Calculated properties

Task: estimate the r²SCAN+rVV10 result for an isolated slab with 5 metal-atom layers built from bulk ferroelectric Pca21 HfO$_{2}$ in the (111) orientation (polar axis c, 1×2 cell, with 1 × (OH⁻ added on the positive face and H⁺ added on the negative face) per 90 Å² cell) (remark: not checked against measurements).
Answer: mean bond distance to the cations for 2-coordinate OH on the negatively polarised face 2.19 Å and avg. Bader partial charge of OH (bound to 2 cations, negative polar surface) -0.70 e